We ran DFT-PBEsol on a manganese-for-cobalt substitution (site 2 of 4) in Co₄PtNi₃ (R3m) (with 25% manganese) and found that its N(E) within ~0.4 eV of EF is 1.369 states/eV per atom, its near-EF spin polarization is -37.21 %, its total spin magnetic moment of the cell is 6.572 μ_B and its max. atomic spin moment ms is 1.734 μ_B.
When SrCaIrPtSn4 (Amm2) is calculated with hybrid DFT (HSE06), the N(E) within ~0.4 eV of EF is 0.299 states/eV per atom and the ΔH_mix relative to Sr₂IrPtSn₄ (Amm2) and Ca₂IrPtSn₄ (Amm2) is 4.734 meV atom⁻¹.
We ran DFT (r2SCAN) on an indium-for-germanium substitution (next to 4 Sn) in Sn₅Ge₇ (P3) (substituted fraction x = 1/21) and found that its N(E) within ~0.4 eV of EF is 0.120 states/eV per atom.
When SrPdCuGe₂ (I-4m2) is calculated with DFT (r2SCAN), the N(E) within ~0.4 eV of EF is 0.429 states/eV per atom.